rev-vdW-DF2 with HSE06 band edges gives substitutional Ca on the Ta site (Ca(Ta)) in orthorhombic N5Ta3 (at the 4c position, 6 × N at ⟨d⟩ = 2.08 Å, Δμ = 0 for every species exchanged, relative to its elemental phase) (remark: a lower state may be missing; not checked against measurements) a formation energy for EF in the middle of the band gap of 2.98 eV and a favored charge state for the Fermi level at the gap center of -3 e.

rev-vdW-DF2 with HSE06 band edges gives substitutional Zr on the Ti site (Zr(Ti)) in rhombohedral BaO3Ti (Δμi = 0 for all elements, relative to the elemental phases) (remark: not checked against measurements) a formation energy for EF in the middle of the band gap of -0.73 eV and a favored charge state for the Fermi level at the gap center of 0.00 e.

r²SCAN with HSE06 band edges + a polaron self-interaction correction gives substitutional K on the Al site (K(Al)) in Al3As4In (#215) (ordered compound, μi set to the pure elements) (remark: not converged with the cell's size; not checked against measurements) a formation energy for EF in the middle of the band gap of 3.10 eV and a favored charge state for the Fermi level at the gap center of -1 e.

r²SCAN with HSE06 band edges predicts that substitutional Br on the Sb site (Br(Sb)) in Al8As7Sb (#216) (ordered compound, μi set to the pure elements) (remark: not checked against measurements) has a formation energy for EF in the middle of the band gap of 0.24 eV and a favored charge state for the Fermi level at the gap center of 2 e.